Within PBEsol, with HSE06's band energies, chalcopyrite LiGaTe$_2$ is found to have a product of the electron mobility and the 3/2 power of the relative DOS effective mass of 58 cm²/(V s) and a c-axis electron mobility of 22 cm²/(V s).
Within PBEsol, with HSE06's band energies, BeSiP2 (space group I-42d) is found to have a product of the electron mobility and the 3/2 power of the relative DOS effective mass of 430 cm²/(V s) and a mobility of electrons along the unique axis c of a uniaxial crystal of 530 cm²/(V s).
RbErO$_2$ (space group #166) was studied in PBEsol, with HSE06's band energies, where its product of the electron mobility and the 3/2 power of the relative DOS effective mass equals 72 cm²/(V s) and its mobility of electrons along the unique axis c of a uniaxial crystal equals 40 cm²/(V s).
MgCdTe2 (space group P-4m2) was studied in PBEsol, with HSE06's band energies, where its product of the electron mobility and the 3/2 power of the relative DOS effective mass equals 34 cm²/(V s) and its mobility of electrons along the unique axis c of a uniaxial crystal equals 540 cm²/(V s).
Within PBEsol, with HSE06's band energies, AgAl$_3$As$_2$Se$_2$ (space group #115) is found to have a product of the electron mobility and the 3/2 power of the relative DOS effective mass of 60 cm²/(V s), a weighted hole mobility μ(m*$_{DOS}$/m$_e$)^(3/2) of 45 cm²/(V s), an in-plane hole mobility (ab plane of a tetragonal, trigonal or hexagonal crystal) of 63 cm²/(V s), a mobility of electrons along the unique axis c of a uniaxial crystal of 790 cm²/(V s) and an ambipolar electron-hole mobility of 111 cm²/(V s).
Within PBEsol, with HSE06's band energies, BaHfN$_2$ (space group #129) is found to have a product of the electron mobility and the 3/2 power of the relative DOS effective mass of 75 cm²/(V s), a weighted hole mobility μ(m*$_{DOS}$/m$_e$)^(3/2) of 35 cm²/(V s), an in-plane hole mobility (ab plane of a tetragonal, trigonal or hexagonal crystal) of 52 cm²/(V s), a mobility of electrons along the unique axis c of a uniaxial crystal of 0.0 cm²/(V s) and an ambipolar electron-hole mobility of 53 cm²/(V s).